[vdW-DF-cx] MoSSe (P-3m1, #164), free-standing 2D crystal, 1 layer thick (remark: doubtful): IP = 6.05 eV
[DFT-PBE] Cd2SSe (P3m1), (11-20) surface, 6.4 Å film: IP = 5.94 eV
[DFT-PBE] ordered InTe0.5S0.5 (Pmn2_1, #31), (100) surface plane, 6.4-Å-thick slab: IP = 5.35 eV
[revTPSS] Zn3Cd2S3Se2 (R3m, #160), (11-20) surface plane, 8.0-Å-thick slab: IP = 6.03 eV